DFT results

Task: estimate the r2SCAN meta-GGA result for Si2GeC3 (Cm, monoclinic) (remark: doubtful).
Answer: m_e* 0.40 m0